{"compound": "Ba5AgZn4", "space_group": "No. 123", "method": "r2SCAN+SOC", "formation energy [eV/atom]": -0.17}
{"compound": "Sc3CuPt", "space_group": "No. 10", "method": "optB88-vdW", "remark": "doubtful: it includes the strain energy of another functional's geometry", "formation energy [eV/atom]": -0.62}